Crystal	Case	Theory	Remark	Result
the gas-phase reaction PEt3 + HF → PEt2F + C2H6	-	CCSD(T)//PBE0-D3(BJ)	-	molar enthalpy of reaction, Δ_rH_m, at 298 K -55.3 kJ/mol
bare W(110) versus amorphous Si3N4 with 4.3 NH2 and 4.3 NH per nm²	initial uptake of MoCl5 after the inhibitor trimethylamine (100 Pa; a full layer wherever it stays), precursor at 10 Pa	transition-state theory on optB88-vdW//r2SCAN+rVV10 (no better than guessing on published processes)	r2SCAN+rVV10 missed its lab check on sticking probabilities; first steps on ideal surfaces, not a film's selectivity; one patch of a glass that a learned potential made; the slab has a lower form; this approach missed its lab check on selectivity; uptake on Si3N4 may be too high; uptake on W(110) is rough	log10 of the ratio of the uptake rate on W(110) to that on Si3N4 at 250 °C 0.0; log10 of the ratio of the uptake rate on W(110) to that on Si3N4 at 400 °C 0.0; log10 of the ratio of the uptake rate on W(110) to that on Si3N4 at 550 °C 0.4
pair of neutral Sc and Zn atoms in vacuum	screened-to-unscreened ratio of the internuclear potential, for the lowest state found	scalar-relativistic r2SCAN	not checked against measurements	interatomic screening function at 1.1 Å separation 0.00675; interatomic screening function at 1.2 Å separation 0.00484; interatomic screening function at 1.3 Å separation 0.00349; interatomic screening function at 1.4 Å separation 0.00255; interatomic screening function at 1.5 Å separation 0.00188; interatomic screening function at 1.6 Å separation 0.00138
gaseous IrMeF3	name: trifluoro(methyl)iridium	binary-encounter-Bethe (BEB) theory on Hartree-Fock orbitals with an ωB97M-V threshold	not checked against measurements; Hartree-Fock's electronic state may differ from DFT's; a ground state's spin is unsure	total ionisation cross section σ_ion for 100 eV electrons 9.44 Å²; total ionisation cross section σ_ion for 200 eV electrons 8.48 Å²; total ionisation cross section σ_ion for 500 eV electrons 5.51 Å²; total ionisation cross section σ_ion for 1000 eV electrons 3.48 Å²